Calculated properties

DD-PBE0 on HSE06 geometries predicts that N_As–Hᵢ in GaAs (gallium arsenide) (charge 0, spin 1/2, about C3v symmetry, nucleus: Ga with 4 As at 2.44 to 2.45 Å, 3.9 Å from the atom with the most spin, mean of 3 alike) (remark: the isotropic part lacks core polarization) has a ⁶⁹Ga isotropic hyperfine coupling of 127 MHz and a b(⁶⁹Ga) (axial hf term, A∥ = a + 2b) of 5.37 MHz.
PBEsol on HSE06 geometries gives the Rhᵢ defect in GaN (gallium nitride) (charge +1, spin 1, about C3v symmetry, nucleus: Ga with 4 N at 1.84 to 2.13 Å and 1 Rh at 2.30 Å, 2.3 Å from the atom with the most spin, mean of 3 alike) (remark: the isotropic part lacks core polarization) a ⁶⁹Ga isotropic hyperfine coupling of -28.3 MHz and a b(⁶⁹Ga) (axial hf term, A∥ = a + 2b) of 1.23 MHz.
r2SCAN on HSE06 geometries gives the Br_O defect in beta-gallium oxide (charge +2, spin 1/2, on the O site with 3 Ga at a mean 1.91 Å, about C1 symmetry, nucleus: Ga with 4 O at 1.80 to 1.93 Å, 1.93 Å from the atom with the most spin) (remark: this charge is never the stable one; the isotropic part lacks core polarization; in a test radical the isotropic part was over 25% off the all-electron value) a ⁶⁹Ga isotropic hyperfine coupling of -49.3 MHz and a b(⁶⁹Ga) (axial hf term, A∥ = a + 2b) of -1.58 MHz.
r2SCAN on HSE06 geometries predicts that Ga_Ge–Si_Ge in rutile germanium dioxide (P4₂/mnm) (charge 0, spin 1/2, about Cs symmetry, nucleus: Ga with 6 O at 1.89 to 2.08 Å, part of the defect, 2.08 Å from the atom with the most spin) (remark: the isotropic part lacks core polarization; in a test radical the isotropic part was over 25% off the all-electron value) has a ⁶⁹Ga isotropic hyperfine coupling of -33.7 MHz and a b(⁶⁹Ga) (axial hf term, A∥ = a + 2b) of -0.65 MHz.
DD-PBE0 on HSE06 geometries predicts that Ga_Si–S_Si in Si (silicon) (charge 0, spin 1/2, about C3v symmetry, nucleus: Ga with 3 Si at 2.38 Å and 1 S at 2.59 Å, part of the defect, 4.0 Å from the atom with the most spin) (remark: probably depends on the cell's size; the isotropic part lacks core polarization) has a ⁶⁹Ga isotropic hyperfine coupling of 7.19 MHz and a b(⁶⁹Ga) (axial hf term, A∥ = a + 2b) of 5.27 MHz.
r2SCAN on HSE06 geometries predicts that Cd_Ga–Cd_Ga in GaP (gallium phosphide) (charge -1, spin 1/2, about C2v symmetry, nucleus: Ga with 4 P at 2.30 to 2.37 Å, 2.3 Å from the atom with the most spin, mean of 2 alike) (remark: the isotropic part lacks core polarization; in a test radical the isotropic part was over 25% off the all-electron value) has a ⁶⁹Ga isotropic hyperfine coupling of -35.0 MHz and a b(⁶⁹Ga) (axial hf term, A∥ = a + 2b) of -1.36 MHz.
hybrid DFT (HSE06) gives the W_In defect in InGaZnO₄ (IGZO) (P2/m) (Ga and Zn ordered in rows, charge +1, spin 1, on the In site with 6 O at a mean 2.19 Å, about C2h symmetry, nucleus: Ga with 5 O at 1.86 to 2.16 Å, 3.61 Å from the atom with the most spin, mean of 2 alike) (remark: sensitive to the k-mesh; rough, as it's sensitive to the k-mesh; the isotropic part lacks core polarization) a ⁶⁹Ga isotropic hyperfine coupling of 15.1 MHz and a b(⁶⁹Ga) (axial hf term, A∥ = a + 2b) of 0.73 MHz.